DFT results

When the (100) facet of silver orthothiophosphate (Ag3PS4) (space group Pmn2_1) (3.8 Å film) is calculated with PBE+D3(BJ), the valence band maximum below the vacuum level is 5.25 eV.